First-principles data

NbNiSi [P4/nmm], indium at the silicon position (In_Si), 1 in every 8 substituted
functional: GGA-PBEsol
substitution energy: 3.11 eV

Rb2AuBi [Cmcm], manganese at the gold position (Mn_Au), 1 in every 8 substituted
functional: BEEF-vdW
remark: doubtful: it includes the strain energy of another functional's geometry
substitution energy: 1.57 eV

Al6C3N2 [R-3m], gallium at the aluminum position (Ga_Al) (next to 3 C), 1 in every 24 substituted
functional: PET-OMat-S (machine-learned potential)
substitution energy: 1.21 eV

Na [Im-3m], substitutional titanium impurity (Ti_Na), 1 in every 32 substituted
functional: GGA-PBEsol
remark: doubtful
substitution energy: 2.94 eV